F adatom overlayer on Al/Ir-terminated IrAl(110), 1.02 nm² cell
functional: rev-vdW-DF2
remark: the surface itself rearranges
φ (coverage 9.8 nm⁻²): 6.72 eV
average Bader charge per adsorbate at a coverage of 9.8 nm⁻²: -0.85 e

β-Si3N4 in P63/m, Er on Si's site
functional: DD-RSH-CAM
remark: this method missed its lab check on levels
E_ZPL (electron capture, initial charge 0): 5.63 eV
lattice reorganization energy λ (e⁻ capture, initial q = 0): 2.41 eV
PL band maximum ħω_max for radiative capture of a CBM electron in charge state 0: 3.22 eV
emission linewidth at 300 K for electron capture by the 0 charge state: 0.99 eV

a-SiCN:H with 21 at.% H (modeled as Si46N32C26H28), one Xe atom, at one cell's bottleneck, centred 2.21 Å from the nearest atom of the undisturbed glass, closest contact Xe to H 2.54 Å
functional: PBE0-D3(BJ) on r2SCAN+rVV10 geometries
remark: not checked against measurements; the glass is a bond-switching model; bonds of the glass change; the gas only turns or shifts at the saddle; counted from a lower form of the glass
diffusion activation energy ED (maximum along the most favourable pathway through the glass, measured from the most stable site): 4.54 eV

a free-standing (111) film of 8 cation layers cut from monoclinic (P21/c) Hf0.5Zr0.5O2, Hf and Zr in alternate planes, with 4 × (O replaced by 2 F) on each face per 49 Å² cell
functional: r2SCAN+rVV10
remark: not checked against measurements
mean bond length of F bound to 3 cations (inside the film): 2.28 Å
mean Bader charge of F bound to 3 cations (inside the film): -0.79 e

gaseous Al(C2H5)I2, 10 Pa in 100 Pa of N2
functional: unimolecular rate theory on PBE0-D3(BJ)
remark: the same calculation in ωB97M-V missed its lab check on main-group rates
log10 of the total first-order rate constant for one-step unimolecular decomposition, in s⁻¹, at 100 °C: -7.7
log10 of the total first-order rate constant for one-step unimolecular decomposition, in s⁻¹, at 200 °C: -3.4
log10 of the total first-order rate constant for one-step unimolecular decomposition, in s⁻¹, at 300 °C: -0.6
log10 of the total first-order rate constant for one-step unimolecular decomposition, in s⁻¹, at 400 °C: 1.4
decomposition temperature at a total one-step unimolecular rate of 0.01 s⁻¹: 245 °C

a single Co adatom at an A step (with a square microfacet) of Cu(111)
functional: RPBE
energy at the lower step edge relative to the terrace: -0.643 eV

gas-phase ion-pair formation e⁻ + C5F12 → n-C4F9⁻ + CF3⁺ + e⁻, parent molecule: perfluoropentane
functional: PBE0-D3(BJ)//ωB97X-D3(BJ)
remark: not checked against measurements
thermochemical threshold at 0 K: 10.83 eV

V_O near the Al2O3/GaN(0001) interface, 3.8 Å into the amorphous Al2O3 from interface 2, the N face, (000-1), of GaN against Al2O3, at a site bonded to 4 Al, Fermi level at the VBM of GaN, against O2 molecules
functional: HISS
remark: one site in one model; not converged with the cell's size; a lower structure may be missing; not checked against measurements
ΔEf, charge state +2: -0.72 eV